PBE predicts that a nitrogen substitutional on oxygen (site 2 of 6) in ordered Ga1.5Al0.5O3 [Cm, No. 8] (1 in 18) has an a-axis lattice constant of 12.46 angstrom, a lattice constant b of 3.068 angstrom, a c of 5.801 angstrom, a mean dopant-site bond length (CN = 3) of 1.904 angstrom and a change in average atomic volume of 0.678 %.